{"formula": "fcc RhH", "xc": "r²SCAN", "total magnetic moment per atom [μ_B/atom]": 0.40}
{"formula": "Ni11Fe4S16", "sg": "P-3m1", "xc": "r²SCAN", "maximum local magnetic moment [Bohr magnetons]": 3.44, "μ0M [T]": 0.21, "magnitude of the spin polarisation P at the Fermi energy [%]": 99, "energy gain of the FM state over the most stable alternative spin configuration [meV per magnetic atom]": -114}